Q: What does rev-vdW-DF2 give for an ordered monolayer of the carboxylic acid C11H5F17O2 (R-COOH → RCOO* + ½ H2, R = 1H,1H,2H,2H-perfluorodecyl) on pristine NiAl(110) (surface density 2.89 molecules per nm², 1 in each cell) (remark: this kind of calculation missed its lab check)?
A: The adlayer thickness from the outermost atom of the uncoated surface to that of the adsorbates, disregarding hydrogen is 12.7 Å.

Q: What does rev-vdW-DF2 give for an ordered monolayer of C6H6O (R-OH → RO* + H*, R = phenyl, H* on a surface anion) on pristine MgO(100) (surface density 3.79 molecules per nm², 2 in each cell) (remark: this kind of calculation missed its lab check; protons moved, so the layer isn't quite the equation's product)?
A: The adlayer thickness from the outermost atom of the uncoated surface to that of the adsorbates, disregarding hydrogen is 4.9 Å.

Q: What does rev-vdW-DF2 give for an ordered monolayer of the thiol C10H5F17S (R-SH → RS* + ½ H2, R = 1H,1H,2H,2H-perfluorodecyl) on bare Ir(111) substrate (surface density 2.24 molecules per nm², 1 in each cell) (remark: this kind of calculation missed its lab check)?
A: The adlayer thickness from the outermost atom of the uncoated surface to that of the adsorbates, disregarding hydrogen is 10.0 Å.

Task: estimate the rev-vdW-DF2 result for an ordered monolayer of the thiol C11H24OS (R-SH → RS* + ½ H2, R = 11-hydroxyundecyl) on bare Ag(111) substrate (surface density 4.63 molecules per nm², 1 in each cell) (remark: this kind of calculation missed its lab check; without the metal adatoms that real thiolates bind).
Answer: adlayer thickness from the outermost atom of the uncoated surface to that of the adsorbates, disregarding hydrogen 14.1 Å